Computed values

[PBEsol on HSE06 geometries] 4H-SiC (P63mc), O on C's site next to a vacancy of Si, 4H polytype, charge -1, spin 1/2, on the hexagonal site of C and the quasi-cubic site of Si, about C1 symmetry, nucleus: C with 4 Si at 1.88 to 1.90 Å, 2.92 Å from the atom with the most spin: isotropic ¹³C hyperfine coupling a = 16.7 MHz, axial ¹³C hyperfine coupling b (A∥ = a + 2b) = 3.89 MHz, net spin on the atom (in its Voronoi cell) = 0.038 electrons